Computed values

Calculations on BeZnS2 [P-4m2] with SCAN yield an elastic constant C13 of 67.95 GPa, an elastic constant C33 of 139.3 GPa, an elastic constant C44 of 64.89 GPa, a Poisson's ratio (Hill average) of 0.266, a longitudinal speed of sound in a polycrystal of 6.758 km/s and a transverse speed of sound in a polycrystal of 3.818 km/s. Calculations on TiH2 [I4/mmm] (on the lattice of HfH2) with DFT-PBEsol yield an elastic constant C13 of 28.25 GPa, an elastic constant C33 of 115.8 GPa, an elastic constant C44 of 31.08 GPa, a Poisson's ratio (Hill average) of 0.249, a longitudinal speed of sound in a polycrystal of 5.898 km/s and a transverse speed of sound in a polycrystal of 3.410 km/s. Calculations on AlB2-type TaB2 [P6/mmm] with DFT-PBEsol yield an elastic constant C13 of 214.0 GPa, an elastic constant C33 of 473.9 GPa, an elastic constant C44 of 232.9 GPa, a Drude plasma energy (mean over directions) of 9.136 eV, a Drude plasma energy (in the basal plane) of 9.043 eV and a Drude plasma energy (along c) of 9.319 eV. With PBE+D3(BJ), we obtain for N2SiZn [R3m, no. 160] an elastic constant C13 of 90.76 GPa, an elastic constant C33 of 366.1 GPa, an elastic constant C44 of 73.95 GPa, a Poisson's ratio (Hill average) of 0.282, a longitudinal speed of sound in a polycrystal of 7.910 km/s and a transverse speed of sound in a polycrystal of 4.360 km/s.